Calculated properties

## rhombohedral Ti₄Mo₃ (space group #166), (0001) surface plane, t_film = 12.8 Å
GGA-PBEsol results
density of states within about 0.2 eV of the Fermi level: 1.467 states/eV per atom

## SrAuBi₂, (100) thin film, thickness ≈ 7 Å, indices referred to the ordered cell, Ca substituted for the outermost Sr
r²SCAN results
density of states within about 0.2 eV of the Fermi level: 0.576 states/eV per atom

## tetragonal Mg₂Y₃In (space group #123)
HSE results
density of states within about 0.2 eV of the Fermi level: 0.713 states/eV per atom

## tetragonal CaScTaIr₂ (space group #119), (100) surface plane, t_film = 6.5 Å
HSE results
density of states within about 0.2 eV of the Fermi level: 0.590 states/eV per atom

## orthorhombic LaPtGe₂ (space group #63), (001) surface plane, t_film = 4.4 Å
SG4 results
density of states within about 0.2 eV of the Fermi level: 0.988 states/eV per atom

## orthorhombic CoNi₂Te₂ (space group #72), (110) surface plane, t_film = 10.3 Å
MS-B86bl results
density of states within about 0.2 eV of the Fermi level: 0.712 states/eV per atom

## orthorhombic TiCoAl (space group #63), (110) surface plane, t_film = 10.9 Å
HSE results
density of states within about 0.2 eV of the Fermi level: 0.523 states/eV per atom

## SrCa₂Zn₂, (100) thin film, thickness ≈ 9 Å, indices referred to the ordered cell, Li substituted for the outermost Ca
GGA-PBEsol results
density of states within about 0.2 eV of the Fermi level: 0.747 states/eV per atom

## CaMg2Cu2 (space group C2/m), (010) surface, 8.1 Å film
GGA-PBEsol results
density of states within about 0.2 eV of the Fermi level: 0.529 states/eV per atom

## cubic MgRuNiGa (space group #216), (110) surface plane, t_film = 4.2 Å
HSE results
density of states within about 0.2 eV of the Fermi level: 0.615 states/eV per atom

## rhombohedral NaZrS₂ (space group #166), (112̄0) surface plane, t_film = 3.6 Å
GGA-PBEsol results
density of states within about 0.2 eV of the Fermi level: 0.940 states/eV per atom

## monoclinic AuAg₆Zn₂ (space group #12), (110) surface plane, t_film = 11.4 Å
r²SCAN+SOC results
density of states within about 0.2 eV of the Fermi level: 0.231 states/eV per atom

## orthorhombic Zr₃GaN (space group #63)
r²SCAN+D3(BJ)-ATM results
density of states within about 0.2 eV of the Fermi level: 0.531 states/eV per atom

## cubic RhIn₂ (space group #225), (111) surface plane, t_film = 7.2 Å
GGA-PBEsol results
density of states within about 0.2 eV of the Fermi level: 0.640 states/eV per atom

## Zr2MnCu (space group P4/mmm), (110) surface, 9.0 Å film
r²SCAN results
density of states within about 0.2 eV of the Fermi level: 0.910 states/eV per atom

## rhombohedral BaAgZn₂ (space group #160), (112̄0) surface plane, t_film = 4.5 Å
HISS results
density of states within about 0.2 eV of the Fermi level: 0.738 states/eV per atom

## Heusler GdCu₂In
DFT-LDA results
density of states within about 0.2 eV of the Fermi level: 0.389 states/eV per atom
mean Fermi velocity: 6.295 10⁵ m/s
spin polarisation near the Fermi level: -17.66 %
largest spin moment on one atom: 6.938 μB

## LaZnAs2, (100) film, about 8 Å thick (on the ordered crystal's own axes)
vdW-DF-cx results
density of states within about 0.2 eV of the Fermi level: 0.216 states/eV per atom

## orthorhombic HfTi₂N₂ (space group #71), (010) surface plane, t_film = 4.1 Å
GGA-PBEsol results
density of states within about 0.2 eV of the Fermi level: 0.767 states/eV per atom

## tetragonal TiRh₂Sn (space group #139)
HSE results
density of states within about 0.2 eV of the Fermi level: 0.120 states/eV per atom

## tetragonal Zr₂TiNbN₄ (space group #99), (110) surface plane, t_film = 8.9 Å
r²SCAN+SOC results
density of states within about 0.2 eV of the Fermi level: 0.357 states/eV per atom

## Sr4SnP (space group P4/mmm), (101) surface, 4.4 Å film
GGA-PBEsol results
density of states within about 0.2 eV of the Fermi level: 0.752 states/eV per atom

## monoclinic Hf₄NbC₂N₃ (space group #8)
r²SCAN+D3(BJ) results
density of states within about 0.2 eV of the Fermi level: 0.271 states/eV per atom

## trigonal Zr₂S (space group #164), (112̄0) surface plane, t_film = 3.5 Å
GGA-PBEsol results
density of states within about 0.2 eV of the Fermi level: 1.755 states/eV per atom